Computed values

Rh4Ni3 (Cm, no. 8)
functional: optB88-vdW
remark: doubtful: it includes the strain energy of another functional's geometry
E_form: 0.07 eV/atom

WCo2 (Fd-3m, no. 227), AFM, alternating (001) planes
functional: TM
remark: doubtful: the run may have ended in a false, metastable or unconverged electronic or spin state
average DOS within approximately ±0.2 eV of the Fermi level: 1.555 states/eV per atom
spin polarisation in the vicinity of the Fermi level: -12.83 %
largest atomic spin magnetic moment: 0.283 μB

Ga4AlBP4Sb2 (Cm, no. 8)
functional: SevenNet-l3i5 (machine-learned potential)
remark: without LO-TO splitting
highest-frequency Γ mode without LO–TO splitting: 560 cm^-1

C6H11I3N2O (P21/c, no. 14), at 2 GPa
functional: PBEsol
computed smallest direct gap: 2.011 eV

NpSeO5, 2D form
functional: r2SCAN
E_form: -2.02 eV/atom

Pb2MgCdSn2Se6 (C2, no. 5)
functional: PBEsol
remark: doubtful: the gap is so narrow that the bands may be crossed or inverted
computed E_gap: 0.07 eV

L12 FePt3 (Pm-3m, no. 221), +1.6% biaxial strain parallel to (001), zero out-of-plane strain
functional: PBEsol+DMFT
remark: not the ground state
largest persistent d-electron local moment in the paramagnet: 2.924 μB
max. instantaneous d moment: 3.060 μB

Sr2LuIn3O8 (R-3m, no. 166)
functional: PBEsol
harmonic mean of the directional hole effective masses: 2.005 m₀
arithmetic mean of the Voigt and Reuss shear moduli: 31.08 GPa
VRH Young's modulus: 86.02 GPa
elastic tensor component C11: 178.5 GPa
elastic tensor component C12: 103.6 GPa

Zn2CdMg4STe6 (Cm, no. 8)
functional: PET-MAD-S 1.6 (machine-learned potential)
remark: without LO-TO splitting
highest-frequency Γ mode without LO–TO splitting: 329 cm^-1

Mg2CdHg3O6 (C2/m, no. 12)
functional: MACE-MPA-0 (machine-learned potential)
E_form: -1.36 eV/atom

thortveitite-type Zn2V2O7
functional: GLLB-SC
computed E_gap: 3.93 eV

Ir2Co7Ni (P3m1), at 20 GPa
functional: r2SCAN
average DOS within approximately ±0.2 eV of the Fermi level: 0.775 states/eV per atom
spin polarisation in the vicinity of the Fermi level: -31.29 %
largest atomic spin magnetic moment: 1.856 μB